DFT results

rev-vdW-DF2//r2SCAN+rVV10 predicts that the reaction Ir* + 2 HCl(g) + 3 CO(g) → IrCl2(CO)3(g) + H2(g) at the added Ir atom (originally bonded to 3 Ir) on Ir(111) with an adatom (1.59 nm² cell) (remark: not checked against measurements; its electronic state is in doubt) has an overall reaction energy per atom removed of -3.31 eV.
r2SCAN+rVV10 with HSE06 band edges + a polaron self-interaction correction predicts that a substitutional copper impurity at the arsenic site in monoclinic As<sub>2</sub>Se<sub>3</sub> in P2<sub>1</sub>/c (Wyckoff site 4e with 3 Se neighbors at an average distance of 2.43 Å, under the growth conditions most favorable to the defect, Δμ_Cu = -0.31 eV and Δμ_As = -0.24 eV relative to the elemental phases) (remark: not checked against measurements) has a formation energy with Fermi level at valence band top (charge -1) of 2.00 eV and a formation energy with Fermi level in mid gap of 1.00 eV.